Simulation summary

When the reaction Mo(C6H6)2* → Mo(cyclo[CCHCHCHCHCH])(C6H6)* + H* on Mo(321) precovered with 10.8 H per nm² (1.67 nm² cell) is calculated with harmonic transition-state theory on r2SCAN+rVV10//rev-vdW-DF2 (remark: the same calculation in rev-vdW-DF2 missed its lab check on clean surfaces' barriers; may be too fast, as any rise to the separated fragments isn't counted), the log10 of the reactive sticking coefficient at 300 °C, neglecting site blocking by the layer is 0.0.